First-principles data

crystal & system & theory & remark & result \\
\hline
oxygen vacancy in amorphous InGaZnO4 & mean over O sites with In1Ga1Zn1 coordination & r2SCAN & a learned potential made the glass; not checked against measurements & energy offset from the mean O site, q = +2 0.02 eV \\
hydrogen interstitial defect in amorphous In-Ga-Zn oxide of metal composition In:Ga:Zn = 5:1:6 & O-In2Ga1 sites, averaged & r2SCAN & a learned potential made the glass; not checked against measurements & energy offset from the mean O site, q = +1 -0.02 eV \\
interstitial H in amorphous In-Zn oxide (In:Zn = 1:3) & mean over O sites bonded to 2 In + 1 Zn & r2SCAN & a learned potential made the glass; not checked against measurements & energy offset from the mean O site, q = +1 -0.22 eV \\
O-site vacancy in amorphous quaternary In–Ga–Zn–O, In:Ga:Zn = 2:1:1 & O-In3Ga1 sites, averaged & r2SCAN & a learned potential made the glass; not checked against measurements & energy offset from the mean O site, q = +2 -0.08 eV \\
H at an interstitial site in amorphous In-Zn oxide (In:Zn = 2:1 at. ratio) & O-In2Zn1 sites, averaged & r2SCAN & a learned potential made the glass; not checked against measurements & energy offset from the mean O site, q = +1 -0.37 eV \\
hydrogen interstitial defect in amorphous In-Ga-Zn oxide of metal composition In:Ga:Zn = 2:1:2 & averaged over O sites coordinated by 3 In & r2SCAN & a learned potential made the glass; not checked against measurements & energy offset from the mean O site, q = +1 -0.27 eV \\
hydrogen interstitial defect in amorphous In-Ga-Zn oxide of metal composition In:Ga:Zn = 3:1:1 & O-In2Ga1 sites, averaged & r2SCAN & a learned potential made the glass; not checked against measurements & energy offset from the mean O site, q = +1 -0.05 eV \\
oxygen vacancy (V_O) in amorphous gallium zinc oxide with Ga:Zn = 5:1 & O-Ga2Zn1 sites, averaged & r2SCAN & a learned potential made the glass; not checked against measurements & energy offset from the mean O site, q = +2 0.07 eV \\